First-principles data

trigonal NiRu₂ (space group P-3m1) by SG4 → lowest optical phonon at the zone centre (negative if imaginary) 110.2 cm⁻¹
PbTe (space group P63/mmc) by HSE06 → lowest optical phonon at the zone centre (negative if imaginary) -28.96 cm⁻¹